First-principles data

Formula	Symmetry	System	Functional	Remark	Result
AuMg5	No. 123	lattice parameters set to Mg5Ni values	HSE06 hybrid DFT	-	density of electronic states g(E) within roughly 0.2 eV on either side of the Fermi level 0.336 states/eV per atom
PdRuTi4	No. 123	(001) plane strained biaxially by -3%, remaining dimensions unchanged	PET-MAD-S 1.6 (machine-learned potential)	-	lowest optical phonon frequency at Γ (imaginary shown as negative) 107.5 1/cm
CdPbC4N4S4	C2	-	optB88-vdW	-	effective mass of electrons 1.34 m0
stannite GaZn2CuSe4	-	-	DFT-LDA	-	calculated bandgap energy 0.5 eV
Sn2HfS4Se2	No. 164	-	rVV10	-	average volume per atom 25 Å³/atom
ordered Cd0.75Hg0.25S0.25Se0.75	No. 38	-	MACE-MPA-0 (machine-learned potential)	-	polycrystalline shear modulus in the Voigt-Reuss-Hill approximation 13.21 GPa; Young's modulus E in the Hill approximation 35.72 GPa; Hill-averaged Poisson ratio 0.353; longitudinal wave speed c_L in a polycrystal 3.194 km/s; transverse acoustic velocity v_T in polycrystalline form 1.524 km/s; Debye temperature derived from elastic moduli 165.2 K
GaCu2Ge3	No. 115	-	MACE-MPA-0 (machine-learned potential)	-	average volume per atom 17 Å³/atom
Ag2Te2Se	No. 12	-	HSE06 hybrid DFT	without LO-TO splitting	ω_max(Γ) 201 1/cm
HgZn4S5	I-4	-	Stillinger-Weber (force field)	-	average volume per atom 21 Å³/atom
Cr3Al	Fm-3m	on the lattice of Co3Al	WC	doubtful	net magnetic moment μ 0.6 μB/atom
ordered Ba2GeSe0.5S3.5	No. 1	-	MACE-MPA-0+D3(BJ) (machine-learned potential)	-	average volume per atom 28 Å³/atom
RuCo2Si2	No. 139	+1% biaxial strain parallel to (001)	DFT (PBEsol)	-	lowest optical phonon frequency at Γ (imaginary shown as negative) -26.06 1/cm
Ba2Sb	No. 139	-	HSE03	-	calculated bandgap energy 0.0 eV
ordered Cd0.2Hg0.6Zn0.2Se	No. 44	P = 2 GPa	B3PW91	-	calculated bandgap energy 0.8 eV
RaS2	No. 15	+1.6% biaxial strain parallel to (001)	HSE06 hybrid DFT	-	average volume per atom 33 Å³/atom
ordered Mg0.8Zn0.2O	No. 71	P = 6 GPa	rigid-ion Morse (force field)	-	average volume per atom 9 Å³/atom
Al2B3N5	No. 160	P = 20 GPa	GW (G0W0 from PBEsol)	-	calculated bandgap energy 3.9 eV
Si4C3Ge	No. 121	uniaxially strained by +1% along [110]	HSE06 hybrid DFT	-	length of lattice vector a 4.680 angstrom; c lattice constant 9.164 angstrom; crystallographic density D_x 3.657 g/cc; ⟨d_NN⟩ 1.965 angstrom; min. Si–1NN distance 1.909 angstrom; longest Si–neighbour distance in the first coordination sphere 1.972 angstrom
Na3Li3H4At2	C222	-	DFT (PBEsol)	-	K_0 23 GPa
BiAl2SbO8	No. 71	-	HSE12	-	average volume per atom 10 Å³/atom
MoHf3C4	No. 65	-	r2SCAN meta-GGA	-	average volume per atom 12 Å³/atom
CuRu2W	No. 40	-	DFT (PBEsol)	-	lowest optical phonon frequency at Γ (imaginary shown as negative) 87.27 1/cm; electron-phonon mass enhancement parameter λ 0.435; mean free path of electrons at 300 K 4.431 nm
ordered Li0.5Na0.5AgSe	No. 164	-	PET-OMAD-S (machine-learned potential)	-	lowest optical phonon frequency at Γ (imaginary shown as negative) 35.77 1/cm
ordered Cs0.5K0.5MgAs	No. 99	-	DFT (PBEsol)	-	harmonic mean of the directional hole effective masses 0.586 m0; polycrystalline shear modulus in the Voigt-Reuss-Hill approximation 15.01 GPa; Young's modulus E in the Hill approximation 36.72 GPa; elastic stiffness coefficient c11 62.76 GPa; elastic stiffness coefficient c12 7.46 GPa